Simulation summary

At the PBEsol ΔSCF on r2SCAN+rVV10 geometries level, a surface N atom (bonded to 2 H and Si, and to In of the adsorbate; 0.9 Å below the adsorbate-free surface's top heavy atom) beside intact adsorbed InMe3 on amorphous Si3N4 with NH2 and NH surface densities of 4.3 and 4.3 nm⁻², respectively (adsorption density 0.86 nm⁻²) (remark: its lab check passed, but had no case like this; one small patch, and a learned potential made the glass; the surface is metastable, as it has a lower form; at best metastable, as a reacted form is lower) shows a core-level N 1s binding energy (from the vacuum level of the adsorbate-free surface, calibrated to one measured line) of 402.81 eV and a core-level N 1s binding-energy shift (relative to the substrate's own line) of 1.64 eV.
At the PBEsol ΔSCF on r2SCAN+rVV10 geometries level, an N atom (in C4H12NO3Si; bonded to 2 C and Si; accepting an H bond from O) of the adsorbed product of the step O-SiMe2(NMe2)* + O3 → O-SiMe(NMe2)(CH2-OOOH)* (earlier: SiMe2(NMe2)2 binds at O-H and loses NMe2 as HNMe2) on (101) surface of α-cristobalite SiO2 with a single-silanol density of 4.9 nm⁻² (adsorption density 0.61 nm⁻²) (remark: its lab check passed, but had no case like this; the product may have lower forms) shows a core-level N 1s binding energy (from the vacuum level of the adsorbate-free surface, calibrated to one measured line) of 404.65 eV.